DFT results

tetragonal lanthanum oxyiodide (P4/nmm, no. 129) by rev-vdW-DF2 -> crystal density 5.95 g/cc, formation energy ΔEcp relative to the most competing phases -170 meV per atom
hexagonal B2NaRh3 (P6/mmm, no. 191) by r²SCAN -> crystal density 7.68 g/cc, formation energy ΔEcp relative to the most competing phases -92 meV per atom, cohesive energy per atom 5.37 eV/atom, N(EF) 0.27 per eV per atom
inverse spinel copper ferrite (Imma, no. 74) by r²SCAN -> crystal density 5.42 g/cc, cohesive energy per atom 4.91 eV/atom [expt.: CuFe2O4 (spinel): density = 5.35 g/cm³ (X-ray density)]
ZnFe3O2(PO4)2 (C2) by r²SCAN+U -> crystal density 4.23 g/cc, formation energy ΔEcp relative to the most competing phases 18 meV per atom